First-principles data

Task: estimate the WC result for cubic PtCo7 (Fm-3m).
Answer: DOS near EF (about ±0.4 eV) 1.177 states/eV per atom, spin polarisation in the vicinity of the Fermi level -65.26 % and maximum atom-resolved spin moment 1.825 Bohr magnetons

Q: What does HISS give for the (100) surface of TaRuRhGa (I-4m2) (4.1 Å film)?
A: The computed electronic band gap is 0.00 eV.

Q: What does r2SCAN+D3(BJ) give for the point defect P_O in monoclinic AgNCO (P21/m) (1 out of 8)?
A: The net magnetic moment of the simulation cell (spin only) is 1 Bohr magnetons and the maximum atom-resolved spin moment is 0.112 Bohr magnetons.

Task: estimate the DFT-PBEsol result for a (0001) film of Ru2Co5 (about 14 Å thick ({111} on the underlying cubic axes), with Ir for the outermost Ru).
Answer: workfunction 5.55 eV

Q: What does DFT-PBEsol give for the neutral point defect v_F (site 2 of 3) in monoclinic TiBaF5 (C2/c) (relative to the pure elements, supercell of 42 atoms)?
A: The ΔEf is 5.96 eV.

Q: What does HISS+SOC give for the (010) surface of CsOsNO3 (Pnma) (10.9 Å film)?
A: The computed direct band gap is 4.782 eV.

Task: estimate the DFT-PBEsol result for the (11-20) surface of In4PAsSb2 (P3m1) (11.0 Å film).
Answer: conduction band minimum below the vacuum level 4.07 eV

Q: What does MACE-MPA-0 (machine-learned potential) give for tetragonal In6NiCuPd4 (I4/mmm)?
A: The ΔHf is -0.33 eV per atom.

Task: estimate the r2SCAN+D3(BJ) result for BiSbS4 (Cm) (remark: doubtful).
Answer: hole effective mass (harmonic mean over directions) 0.324 m_0

In the lab, NbN (P63/mmc) shows a = 2.97, c = 5.55 Å (δ').
Task: estimate the DFT-r2SCAN result for delta′-niobium mononitride (P63/mmc).
Answer: a 2.970 angstrom and c-axis length 5.580 angstrom

Q: What does DFT-HSE06 give for the (010) surface of BaMg2S3 (Immm) (10.3 Å film)?
A: The conduction band minimum below the vacuum level is 2.45 eV.

Q: What does DFT-PBEsol give for the neutral point defect Hg_Te (site 6 of 7) in monoclinic Hg2Cd5Te7 (Cm) (42-atom simulation cell) (remark: doubtful)?
A: The net magnetic moment of the simulation cell (spin only) is 0.216 Bohr magnetons and the maximum atom-resolved spin moment is 0.027 Bohr magnetons.

Q: What does rVV10 give for Sn2Te3 (R-3m)?
A: The ΔHf is -0.20 eV per atom.

Q: What does DFT (LDA) give for I substituting for Te (3-fold site) in Mo3Te4 (R-3) (1 in 16)?
A: The substitution energy E_sub is -0.66 eV.

Q: What does DFT-r2SCAN give for trigonal ZrSiC2 (P3m1)?
A: The a is 3.379 angstrom and the c-axis length is 5.404 angstrom.

Task: estimate the r2SCAN+D3(BJ) result for monoclinic Zr2HfSe2Te4 (Cm).
Answer: atomic volume 29.2 Å3/atom